DFT results

DFT (PBEsol) predicts that Zn3SSeTe (Imm2) has a softest optical mode frequency at q = 0 (negative if unstable) of 55.17 cm⁻¹.
DFT (PBEsol) gives HfMoSi2C4 (P3m1) a softest optical mode frequency at q = 0 (negative if unstable) of 49.91 cm⁻¹.
MACE-MPA-0+D3(BJ) (machine-learned potential) predicts that AgAl2CuS3Te (Cm) has a softest optical mode frequency at q = 0 (negative if unstable) of 58.85 cm⁻¹.
DFT (PBEsol) gives AuGaLa (P63/mmc) a softest optical mode frequency at q = 0 (negative if unstable) of 56.89 cm⁻¹.
PET-OMAD-S+D3(BJ) (machine-learned potential) gives C8H4N2S2 (P21/c) a softest optical mode frequency at q = 0 (negative if unstable) of 32.17 cm⁻¹.
PET-OMat-S (machine-learned potential) predicts that Ge2IrNiSi2Zr4 (Cm) has a softest optical mode frequency at q = 0 (negative if unstable) of 92.60 cm⁻¹.
PET-OMAD-S (machine-learned potential) predicts that Nb2Rh2InSb (I-42d) has a softest optical mode frequency at q = 0 (negative if unstable) of 95.17 cm⁻¹.
SevenNet-0 (machine-learned potential) predicts that Ag7Tl (Fm-3m) has a softest optical mode frequency at q = 0 (negative if unstable) of 48.34 cm⁻¹.